formula & symmetry & case & method & remark & result \\
\hline
carbon & P6$_{3}$/mmc & graphitic phase, sheared on the (10-10) plane in the [-12-10] direction, remaining stresses zero & rev-vdW-DF2 & the same calculation in r2SCAN+rVV10 missed its lab check; in r2SCAN+rVV10 an instability sets in before the peak & τ$_{ideal}$ (true shear stress, first peak) 107.7 GPa \\
clean Al(111) single-crystal surface & - & ordered monolayer of the phosphonic acid C8H19O3P (R-PO(OH)2 → RPO3H* + ½ H2, R = octyl), 4.84 molecules/nm², 1 per cell & optB88-vdW on rev-vdW-DF2 geometries & not checked against measurements; noisy by about 0.05 eV & work function Φ of the uncoated substrate 4.26 eV \\
wurtzite aluminum nitride & - & Hf$_{\mathrm{Al}}$-Sc$_{\mathrm{Al}}$, minimum-energy configuration at every charge state & r²SCAN & not checked against measurements & minimum principal component of the elastic dipole tensor for q = 0 (positive = expansive) 19.1 eV; intermediate eigenvalue of the elastic dipole tensor in charge state 0 (positive for lattice expansion) 22.0 eV; elastic dipole tensor, max. principal value (q = 0, > 0 for expansion) 24.7 eV \\
amorphous phase of In-Ga-Zn-O with 2:1:3 cation stoichiometry & - & In atom (bonded to 5 O; 3.74 Å from the defect) at interstitial H (charge +1; as a hydroxyl; nearest metals Zn at 2.2 Å, Zn at 2.4 Å, Zn at 2.4 Å, Zn at 2.5 Å and Zn at 3.2 Å) & LAK on r2SCAN geometries & such values missed their lab check, which had only other elements; a learned potential made the glass; includes a lasting rearrangement of the glass & ¹¹⁵In NMR quadrupolar coupling parameter C_Q 212 MHz \\